First-principles data

With r2SCAN+rVV10, we obtain for a neutral Te atom on Si's site in clean As-terminated Si(001)-(2×1) (2.36 nm² surface cell) (remark: includes a rearrangement of the surface) a mean Te–host bond distance at a third-layer site beneath a dimer row of 2.56 Å and a mean bond length of Te to its host neighbors in the fourth layer, inter-row site of 2.63 Å.
Calculations on a neutral Te atom on Ge's site in (110) face of germanium capped with hydrogen atoms (1.36 nm² surface cell) with r2SCAN+rVV10 yield a ⟨d(Te–host)⟩ for the bonds of Te in the top atomic layer of 2.82 Å, an average bond length between Te in the third atomic layer and its host neighbors of 2.77 Å, a mean Te-host bond length in the third subsurface layer of 2.76 Å, an average Te–host bond length for Te in the sixth atomic layer of 2.76 Å and a d̄(Te–host), top layer, without the site's H of 2.80 Å.